DFT results

Q: What does HSE06 hybrid DFT give for K₆ZnBi₅ (space group No. 59)?
A: The computed energy band gap is 0.00 eV.

Task: estimate the r2SCAN meta-GGA result for ScCu₆Zn₆ (space group No. 71).
Answer: ρ × λ (worst axis) 13.5 ×10⁻¹⁶ Ω m²